Simulation summary

Compound & Space group & Method & Result \\
\hline
LaRhAsN & P4/nmm & r2SCAN & mean La Bader volume 20.5 Å³; mean Rh Bader volume 17.1 Å³; mean As Bader volume 15.1 Å³; mean N Bader volume 15.5 Å³ \\
CoFeAcB$_{2}$ & No. 119 & r2SCAN & mean Ac Bader volume 23.7 Å³; mean Fe Bader volume 11.7 Å³; mean Co Bader volume 11.9 Å³; mean B Bader volume 12.1 Å³ \\
ZnRuSrP & No. 129 & r2SCAN & mean Sr Bader volume 20.7 Å³; mean Ru Bader volume 16.6 Å³; mean Zn Bader volume 29.1 Å³; mean P Bader volume 22.0 Å³ \\
RbTlZrTe3 & P21/m & r²SCAN+rVV10 & mean Rb Bader volume 29.7 Å³; mean Tl Bader volume 31.3 Å³; mean Zr Bader volume 15.7 Å³; mean Te Bader volume 44.6 Å³ \\
RhCo$_{2}$Mo & No. 40 & r2SCAN & mean Mo Bader volume 13.0 Å³; mean Co Bader volume 11.2 Å³; mean Rh Bader volume 14.8 Å³ \\
ReTl$_{2}$Br$_{2}$Cl$_{4}$ & No. 139 & r²SCAN+rVV10 & mean Tl Bader volume 29.9 Å³; mean Re Bader volume 13.6 Å³; mean Br Bader volume 30.9 Å³; mean Cl Bader volume 27.1 Å³ \\
AgAl & R-3m & r2SCAN & mean Ag Bader volume 18.8 Å³; mean Al Bader volume 14.3 Å³ \\
HgS & Pm-3n & r²SCAN+rVV10 & mean Hg Bader volume 26.9 Å³; mean S Bader volume 28.2 Å³ \\
Pt$_{8}$Ba$_{2}$As & No. 38 & r2SCAN & mean Ba Bader volume 22.2 Å³; mean Pt Bader volume 19.8 Å³; mean As Bader volume 15.5 Å³ \\
Li$_{2}$NaI$_{2}$Br & No. 36 & r²SCAN+rVV10 & mean Na Bader volume 10.9 Å³; mean Li Bader volume 4.0 Å³; mean I Bader volume 60.7 Å³; mean Br Bader volume 50.1 Å³ \\
ZnRuGe$_{4}$ & No. 140 & r2SCAN & mean Ru Bader volume 16.6 Å³; mean Zn Bader volume 12.3 Å³; mean Ge Bader volume 17.1 Å³ \\
SnPdRhMg & No. 216 & r2SCAN & mean Mg Bader volume 5.3 Å³; mean Rh Bader volume 21.3 Å³; mean Pd Bader volume 20.1 Å³; mean Sn Bader volume 17.8 Å³ \\
Mn$_{6}$V$_{5}$Nb & No. 65 & r2SCAN & mean Nb Bader volume 15.4 Å³; mean V Bader volume 11.7 Å³; mean Mn Bader volume 14.9 Å³ \\
CuPt$_{3}$Y$_{4}$ & No. 6 & r2SCAN & mean Y Bader volume 15.8 Å³; mean Pt Bader volume 30.1 Å³; mean Cu Bader volume 22.6 Å³ \\
C$_{16}$H$_{17}$NSi & No. 11 & r²SCAN+rVV10 & mean N Bader volume 13.7 Å³; mean H Bader volume 7.1 Å³; mean Si Bader volume 4.5 Å³; mean C Bader volume 11.3 Å³ \\
CoRh2Ir & Cm & r2SCAN & mean Co Bader volume 10.2 Å³; mean Rh Bader volume 13.8 Å³; mean Ir Bader volume 15.4 Å³ \\